Simulation summary

When VMo2 (P-3m1) is calculated with RPA@r²SCAN, the enthalpy of formation is -0.14 eV per atom.
We ran PET-MAD-S 1.6 (machine-learned potential) on Hf2Ti2Cu3 (P3m1) and found that its enthalpy of formation is -0.07 eV per atom.
When MnCu14Al (P4/mmm) is calculated with r2SCAN, the enthalpy of formation is -0.05 eV per atom.
When B5P3As2 (C2) is calculated with r2SCAN, the enthalpy of formation is -0.33 eV per atom.
When W2Co2Ni3 (Cmmm) is calculated with PBEsol, the enthalpy of formation is 0.10 eV per atom.
When HfSc2Cu (P4/mmm) is calculated with RPA@PBEsol (remark: doubtful: it includes the strain energy of another functional's geometry), the enthalpy of formation is -0.10 eV per atom.
When AlSeCl (Pmmn) is calculated with RPA@r²SCAN, the enthalpy of formation is -1.34 eV per atom.
When Ta3Nb (Cmcm) is calculated with mBEEF (remark: doubtful: it includes the strain energy of another functional's geometry), the enthalpy of formation is 0.01 eV per atom.
When C6H12N2O4 (P-1) is calculated with r²SCAN+rVV10 (remark: doubtful: it includes the strain energy of another functional's geometry), the enthalpy of formation is -0.53 eV per atom.
We ran rSCAN on Ga2SSe2 (C2/m) (remark: doubtful: it includes the strain energy of another functional's geometry) and found that its enthalpy of formation is -0.58 eV per atom.
When Na2PbSiSe4 (I-42m) is calculated with WC, the enthalpy of formation is -0.64 eV per atom.
We ran PBEsol on Nb5AlC2 (P-6m2) and found that its enthalpy of formation is -0.44 eV per atom.
When Ti3V2Cr3 (Immm) is calculated with MACE-MPA-0 (machine-learned potential), the enthalpy of formation is 0.02 eV per atom.
We ran PBEsol on Mg2LaNbO6 (C2/m) and found that its enthalpy of formation is -2.81 eV per atom.
We ran WC on ZrNb3AlN5 (Imm2) (remark: doubtful: it includes the strain energy of another functional's geometry) and found that its enthalpy of formation is -1.50 eV per atom.
When LaAgIn5 (P4/mmm) is calculated with HSE06, the enthalpy of formation is -0.35 eV per atom.